First-principles data

formula, system, theory, remark, surface-normal component of the infrared intensity per cell [km/mol]
bare Ru(0001), "band of the wag of NH2 bonded to N and Ru (one mode per cell) at the reacting site after the step N2H4 → NHNH2* + H* (N2H4 dissociates at a bond to H), 1.0 nm² cell", rev-vdW-DF2, not checked against measurements; the product may have lower forms, 22